First-principles data

Crystal & Symmetry & Case & Theory & Result \\
\hline
Ga2AlAs3 & I-4m2 & -1% (001) biaxial strain & PBEsol+D3(BJ) & energy relative to the unstrained cell 1.658 meV/atom; mean in-plane stress, positive in tension -1.175 GPa \\
GaO & Imm2 & uniaxial strain ∥ [010]: +1% & LDA & energy relative to the unstrained cell 0.409 meV/atom; uniaxial stress, positive in tension 0.877 GPa \\
SnGe5S2Te4 & Cm & uniaxial strain ∥ [100]: +2% & PET-MAD-S 1.6 (machine-learned potential) & energy relative to the unstrained cell 1.468 meV/atom; uniaxial stress, positive in tension 0.679 GPa \\
AuSiAs & R3m & uniaxial strain ∥ [11-20]: -3% & PET-OMAD-S (machine-learned potential) & energy relative to the unstrained cell 5.299 meV/atom; uniaxial stress, positive in tension -2.540 GPa \\
β-HfMo2O8 & C2/c & +1% biaxial strain in the (001) plane & PET-OMAD-S (machine-learned potential) & energy relative to the unstrained cell 1.494 meV/atom; mean in-plane stress, positive in tension 1.831 GPa \\
Ba3Lu2O7 & I4/mmm & biaxially strained by +2% in the (110) plane, cell otherwise fixed & MACE-MPA-0 (machine-learned potential) & energy relative to the unstrained cell 7.822 meV/atom; mean in-plane stress, positive in tension 3.455 GPa \\
Bi2STeCl2 & P3m1 & uniaxial strain ∥ [0001]: +1% & r²SCAN+D3(BJ)-ATM & energy relative to the unstrained cell 0.163 meV/atom; uniaxial stress, positive in tension 0.172 GPa \\
Sc2AlF9 & P-3m1 & -1.6% (0001) biaxial strain & PBEsol & energy relative to the unstrained cell 2.703 meV/atom; mean in-plane stress, positive in tension -1.859 GPa \\
CsAcTeSe & R3m & uniaxial strain ∥ [11-20]: +1% & MACE-MPA-0 (machine-learned potential) & energy relative to the unstrained cell 0.552 meV/atom; uniaxial stress, positive in tension 0.404 GPa \\
wurtzite GaP & - & uniaxial strain ∥ [11-20]: -0.8% & r2SCAN & energy relative to the unstrained cell 0.666 meV/atom; uniaxial stress, positive in tension -1.241 GPa \\
In5GaAs3PSb2 & P1 & biaxially strained by +2.4% in the (010) plane, cell otherwise fixed & PET-MAD-S 1.6 (machine-learned potential) & energy relative to the unstrained cell 11.87 meV/atom; mean in-plane stress, positive in tension 2.600 GPa \\
ScAgSe2 & R3m & uniaxial strain ∥ [0001]: +3% & r2SCAN & energy relative to the unstrained cell 6.285 meV/atom; uniaxial stress, positive in tension 2.853 GPa \\